Calculated properties

Q: What does r²SCAN molecular dynamics give for the recoil ejection of OH from the surface of amorphous HfO2 with 6.7 OH per nm² (kick along the outward normal to the group OH as a whole, which has 2 O-Hf bonds to the surface and whose O lies 1.41 Å below the highest atom, 1.19 nm² cell at 0 K, one trajectory after a recoil of 8.147 eV) (remark: a learned potential made the glass)?
A: The normal kinetic energy of OH at 59.66 fs is 1.51 eV, the normal kinetic energy of OH at 71.66 fs is 1.41 eV and the normal kinetic energy of OH at 83.66 fs is 1.30 eV.